DFT results

SevenNet-l3i5 (machine-learned potential) predicts that rhombohedral MgCdO2 (space group No. 166) has a formation energy from the elements of -1.82 eV/atom. PBEsol gives monoclinic BeCdSn2SbAs3 (space group No. 8) (-2.4% biaxial strain parallel to (001)) a ΔE vs. the undeformed cell of 7.943 meV per atom and an average in-plane normal stress (+ tensile, − compressive) of -2.089 GPa. optPBE-vdW predicts that monoclinic YInGaAlAs4 (space group No. 6) has a formation energy from the elements of -0.48 eV/atom. PBEsol gives hexagonal titanium diboride (ε = -2.25% along [11-20], all other strain components zero) a D(E) averaged from about 0.2 eV below to about 0.2 eV above E_F of 0.127 states/eV per atom, a ΔE vs. the undeformed cell of 9.368 meV per atom and an applied uniaxial stress (σ > 0 for tension) of -16.26 GPa. PBEsol predicts that tetragonal Cd3ZnTe4 (space group No. 115) has a cell parameter a of 4.507 angstrom, a unit cell dimension c of 12.83 angstrom, a volumetric mass density of 5.819 g/cc and a mean distance to the closest neighbouring atom of 2.749 angstrom. CHGNet 0.3.0 (machine-learned potential) gives trigonal RbNaCdF6 (space group No. 149) (strained +1.5% in shear between [11-20] and [0001]) a lowest zone-centre optic mode frequency (negative when imaginary) of 16.88 cm-1. PET-OMat-S (machine-learned potential) predicts that tetragonal KRb3Sr4As4 (space group No. 107) has a frequency of the highest optical mode at Γ in the computed cell of 161.7 cm-1. LDA predicts that hexagonal LiAuGe2 (space group No. 187) (remark: without LO-TO splitting) has an ω_max(Γ) of 396 cm-1. PET-OMat-S (machine-learned potential) gives monoclinic MgPb2SnS4 (space group No. 10) (-1.2% uniaxial deformation along [100]) a cell volume per atom of 24.1 Å^3/atom. r2SCAN gives cubic K2NbRuO6 (space group No. 225) a D(E) averaged from about 0.2 eV below to about 0.2 eV above E_F of 0.540 states/eV per atom. PBEsol gives rhombohedral CdZnO2 (space group No. 160) (remark: doubtful) a mean phonon thermal conductivity κ_ph at a temperature of 300 K of 6.493 W/m-K, a lattice thermal conductivity parallel to c (300 K) of 3.599 W/m-K and a directionally averaged lattice thermal conductivity at 300 K without isotope scattering of 6.679 W/m-K. HSE06 predicts that cubic Cd3GeN (space group No. 221) (remark: doubtful: it includes the strain energy of another functional's geometry) has a formation energy from the elements of 0.60 eV/atom. WC gives orthorhombic WSi2C3 (space group No. 44) a D(E) averaged from about 0.2 eV below to about 0.2 eV above E_F of 0.449 states/eV per atom. r2SCAN predicts that InTe (space group Fm-3m) (+4.5% shear strain between [001] and [110]) has a mean distance to the closest neighbouring atom of 3.115 angstrom, a d_min(Te–first shell) of 3.115 angstrom and a d_max from Te to its first coordination shell of 3.115 angstrom. PBEsol predicts that tetragonal Co2Ni2GeSi (space group No. 99) has a magnetic moment per atom of 0.11 μ_B/atom. TPSSh predicts that rhombohedral Ba3MoO6 (space group No. 148) has a computed band gap of 3.47 eV. DSH predicts that monoclinic Ac4N2Se3 (space group No. 12) has a computed band gap of 2.32 eV. HSE06 predicts that W (space group Pm-3n) (+0.5% uniaxial strain along [110]) has a D(E) averaged from about 0.2 eV below to about 0.2 eV above E_F of 0.261 states/eV per atom, a ΔE vs. the undeformed cell of 0.393 meV per atom and an applied uniaxial stress (σ > 0 for tension) of 1.622 GPa. LDA predicts that PTe (space group I4/mmm) (remark: without LO-TO splitting) has an ω_max(Γ) of 368 cm-1. LDA gives cubic NbNi5 (space group No. 216) (at a pressure of 6 GPa) a D(E) averaged from about 0.2 eV below to about 0.2 eV above E_F of 0.715 states/eV per atom. r2SCAN+D3(BJ)-ATM gives trigonal Mg2H2O3 (space group No. 164) (-2% uniaxial deformation along [11-20]) a computed direct gap E_g,dir of 4.799 eV. PBEsol+D3 gives KLiIn2Se4 (space group I-4) (remark: doubtful) a directionally averaged hole effective mass (harmonic mean) of 0.748 mₑ. r2SCAN+SOC predicts that orthorhombic AuCuGaAl (space group No. 67) (keeping the IrCuGaAl lattice) has a computed band gap of 0.00 eV. LDA predicts that AgBO2 (space group C2/c) has a transverse wave speed c_T in a polycrystalline solid of 2.501 km/s and an elastic-constant Debye temperature T_D of 372.0 K.